Simulation summary

Pca2_1 HfO2 (110) slab in vacuum (8 cation layers), unpassivated film, lattice optimized in the film plane, pre-relaxation areas, c is the polar axis by LDA on r2SCAN+rVV10 geometries (remark: not checked against measurements) → surface energy (mean of both faces) 1.9 J/m2, energy relative to the bulk monoclinic (P21/c) phase 581.1 meV per cation, energy of the crystal that it was cut from relative to the bulk monoclinic (P21/c) phase 48.6 meV per cation, magnitude of the difference between its faces' vacuum levels 0.01 eV
slab model of the monoclinic ZrO2 (011) surface (P21/c, free-standing, 8 cation layers), bare surfaces by PBEsol on r2SCAN+rVV10 geometries (remark: not checked against measurements) → surface energy (mean of both faces) 1.5 J/m2, energy relative to the bulk monoclinic (P21/c) phase 441.0 meV per cation, magnitude of the difference between its faces' vacuum levels 0.00 eV
a free-standing (112) film of 8 cation layers cut from tetragonal (P42/nmc) Hf0.5Zr0.5O2, indexed on a 3.6 × 3.6 × 5.2 Å cell, Hf and Zr in alternate planes, with 1 × (O replaced by NH) on each face per 37 Å² cell by PBEsol on r2SCAN+rVV10 geometries (remark: not checked against measurements; it may have no barrier to the lower form; only metastable) → surface energy (mean of both faces, relative to the crystal and free NH3 and H2O at 0 K) 2.0 J/m2, energy relative to the bulk monoclinic (P21/c) phase and free NH3 and H2O at 0 K 676.2 meV per cation